DFT results

With LDA, we obtain for tetragonal Hg₂Pb₃S₄Se [I-4m2] (remark: doubtful: it includes the strain energy of another functional's geometry) an E_form of -0.29 eV per atom.
Calculations on monoclinic Y₂Cd₃Si₂ [C2/m] with r2SCAN+rVV10 yield an E_form of -0.49 eV per atom.
Calculations on tetragonal Ti₂Co [I4/mmm] with HSE06 yield a theoretical band gap of 0.00 eV. In experiments on Ti2Co (Fd-3m), the band gap is 0 eV (a metal, no gap).
Calculations on monoclinic U₂CoS₅ [C2/c] with PBEsol+SOC (remark: doubtful) yield a density of states within about 0.4 eV of the Fermi energy of 1.436 states/eV per atom, a maximum local spin moment of 1.099 μB and a magnitude of the largest atomic orbital magnetic moment of 1.205 μB.
With r²SCAN, we obtain for orthorhombic TaPt [Pmma] a density of states within about 0.2 eV of the Fermi energy of 0.769 states/eV per atom, an avg. Fermi velocity vF of 4.081 10⁵ m/s, a Hill-averaged shear modulus GH of 106.3 GPa, an aggregate Young's modulus Y (VRH) of 281.1 GPa, a Poisson's ratio (Hill) of 0.323 and an isotropic aggregate VP of 4.586 km s⁻¹.
With HISS, we obtain for trigonal Ti₉Cd₃CN₂ [P-3m1] a theoretical band gap of 0.00 eV.
With PBEsol+DMFT, we obtain for monoclinic Y₅Mo₂O₁₂ [C2/m] a maximum dynamically screened moment of a d shell in the paramagnetic state of 0.335 μB and a largest unscreened (instantaneous) d-shell local moment of 1.571 μB.
Calculations on orthorhombic SrPd₅Ge₂ [Immm] (pressurized to 12 GPa) with optB86b-vdW yield a density of states within about 0.2 eV of the Fermi energy of 0.376 states/eV per atom.
Calculations on tetragonal Mn₂V₃Pt₂Ni₃ [P4/mmm] with r²SCAN (remark: doubtful) yield a density of states within about 0.2 eV of the Fermi energy of 0.640 states/eV per atom, a spin polarisation near the Fermi level of -2.56 %, a Hill-averaged shear modulus GH of 82.09 GPa, an aggregate Young's modulus Y (VRH) of 213.4 GPa, a second-order elastic constant C11 of 316.0 GPa and a second-order elastic constant C12 of 35.51 GPa.
With HSE06, we obtain for Ca3Ga3Sn2VO14 [P321] (on the lattice of Ca3Al3Sn2VO14) a theoretical smallest direct gap of 3.231 eV and a 50th-percentile optical transition energy of 9.216 eV.
Calculations on monoclinic HfPtSSe₃ [Cm] with rev-vdW-DF2 yield a 50th-percentile optical transition energy of 2.558 eV.
Calculations on trigonal AlGa₅N₅As [P3m1] (pressurized to 12 GPa) with rev-vdW-DF2 yield a density of states within about 0.4 eV of the Fermi energy of 0.148 states/eV per atom.
Calculations on tetragonal Zr₄NiGe [P4/mcc] (pressurized to 6 GPa) with r²SCAN yield a R(589 nm) of 57.91 %, a refractive index at 589 nm of 2.977, a 589 nm extinction coefficient of 3.532, a refractive index at 193 nm of 1.658 and a 193 nm extinction coefficient of 2.443.
Calculations on Mg2Nb3O8 [C2/m] with HSE06 (remark: doubtful: it includes the strain energy of another functional's geometry) yield an E_form of -2.66 eV per atom.
Calculations on hexagonal Hf₆CrSn₂ [P-62m] (+3.6% (10-10) biaxial strain, out-of-plane dimension fixed) with r²SCAN yield a R(589 nm) of 49.33 %, a refractive index at 589 nm of 3.573, a 589 nm extinction coefficient of 2.701, a refractive index at 193 nm of 1.717 and a 193 nm extinction coefficient of 2.251.
Calculations on C8H20AsLiO4 [C2/c] with mTASK yield a maximum local spin moment of 0.819 μB.